Simulation summary

We ran r²SCAN+rVV10 on triclinic C7H5Cl2N3 (P-1, triclinic) and found that its electrons per atom (filled shells, Cl 3p) is 5.0 and its band centre from the valence band top (filled shells, Cl 3p) is -3.34 eV.
When trigonal Zn2YBaGe2 (P-3m1, trigonal) is calculated with r2SCAN meta-GGA, the electrons per atom (filled shells, Ge 4s) is 1.6, the band centre from the Fermi level (filled shells, Ge 4s) is -8.81 eV, the electrons per atom (filled shells, Ge 4p) is 3.9 and the band centre from the Fermi level (filled shells, Ge 4p) is -2.51 eV.
When orthorhombic TaCs5O4Cl2 (Amm2, orthorhombic) is calculated with r²SCAN+rVV10, the electrons per atom (filled shells, Cs 5p) is 5.9, the band centre from the valence band top (filled shells, Cs 5p) is -6.90 eV, the electrons per atom (filled shells, Ta 5d) is 2.6, the band centre from the valence band top (filled shells, Ta 5d) is -2.05 eV, the electrons per atom (filled shells, O 2p) is 5.0 and the band centre from the valence band top (filled shells, O 2p) is -1.10 eV.
We ran r2SCAN meta-GGA on orthorhombic GaNi5La12 (Immm, orthorhombic) and found that its electrons per atom (filled shells, La 5d) is 2.3, its band centre from the Fermi level (filled shells, La 5d) is -1.52 eV, its electrons per atom (filled shells, La 4f) is 0.2, its band centre from the Fermi level (filled shells, La 4f) is -1.37 eV, its electrons per atom (filled shells, Ni 3d) is 8.8 and its band centre from the Fermi level (filled shells, Ni 3d) is -2.17 eV.
When Ga2Ti2O7 (P21/c) is calculated with r2SCAN meta-GGA, the electrons per atom (filled shells, Ga 4s) is 0.5, the band centre from the valence band top (filled shells, Ga 4s) is -5.61 eV, the electrons per atom (filled shells, Ga 4p) is 0.7, the band centre from the valence band top (filled shells, Ga 4p) is -3.53 eV, the electrons per atom (filled shells, Ti 3d) is 2.0 and the band centre from the valence band top (filled shells, Ti 3d) is -2.78 eV.
When monoclinic Cu2Pd6V (C2/m, monoclinic) is calculated with r2SCAN meta-GGA, the electrons per atom (filled shells, V 3d) is 3.7, the band centre from the Fermi level (filled shells, V 3d) is -2.30 eV, the electrons per atom (filled shells, Pd 4d) is 9.3, the band centre from the Fermi level (filled shells, Pd 4d) is -2.93 eV, the electrons per atom (filled shells, Cu 3d) is 9.7 and the band centre from the Fermi level (filled shells, Cu 3d) is -2.39 eV.
We ran r2SCAN meta-GGA on Cu6OF11 (P1) and found that its electrons per atom (filled shells, Cu 3d) is 9.1, its band centre from the valence band top (filled shells, Cu 3d) is -2.29 eV, its electrons per atom (filled shells, O 2p) is 5.0, its band centre from the valence band top (filled shells, O 2p) is -2.60 eV, its electrons per atom (filled shells, F 2p) is 5.7 and its band centre from the valence band top (filled shells, F 2p) is -4.48 eV.
When triclinic C6H8N3O9PPb (P-1, triclinic) is calculated with r²SCAN+rVV10, the electrons per atom (filled shells, P 3p) is 1.3, the band centre from the valence band top (filled shells, P 3p) is -5.11 eV, the electrons per atom (filled shells, O 2p) is 4.6, the band centre from the valence band top (filled shells, O 2p) is -2.95 eV, the electrons per atom (filled shells, N 2p) is 2.4 and the band centre from the valence band top (filled shells, N 2p) is -7.05 eV.
When triclinic C16H9ClO4 (P-1, triclinic) is calculated with r²SCAN+rVV10, the electrons per atom (filled shells, C 2p) is 2.7, the band centre from the valence band top (filled shells, C 2p) is -4.94 eV, the electrons per atom (filled shells, H 1s) is 0.7, the band centre from the valence band top (filled shells, H 1s) is -5.72 eV, the electrons per atom (filled shells, O 2p) is 4.5 and the band centre from the valence band top (filled shells, O 2p) is -4.19 eV.
We ran r2SCAN meta-GGA on Sr2NiPt3Sn4 (P-4m2) and found that its electrons per atom (filled shells, Ni 3d) is 9.0, its band centre from the Fermi level (filled shells, Ni 3d) is -1.49 eV, its electrons per atom (filled shells, Pt 5d) is 9.2, its band centre from the Fermi level (filled shells, Pt 5d) is -3.52 eV, its electrons per atom (filled shells, Sn 5s) is 1.5 and its band centre from the Fermi level (filled shells, Sn 5s) is -7.75 eV.
When rhombohedral Sn2Fe3S2 (R-3m, rhombohedral) is calculated with r2SCAN meta-GGA, the electrons per atom (filled shells, Fe 3d) is 6.7, the band centre from the Fermi level (filled shells, Fe 3d) is -3.18 eV, the electrons per atom (filled shells, Sn 5s) is 1.7, the band centre from the Fermi level (filled shells, Sn 5s) is -7.78 eV, the electrons per atom (filled shells, Sn 5p) is 2.6 and the band centre from the Fermi level (filled shells, Sn 5p) is -3.92 eV.
We ran r²SCAN+U on NiPd(BO3)2 (R-3) and found that its electrons per atom (filled shells, Ni 3d) is 8.2, its band centre from the valence band top (filled shells, Ni 3d) is -2.49 eV, its electrons per atom (filled shells, Pd 4d) is 7.9, its band centre from the valence band top (filled shells, Pd 4d) is -3.62 eV, its electrons per atom (filled shells, B 2p) is 1.0 and its band centre from the valence band top (filled shells, B 2p) is -5.09 eV.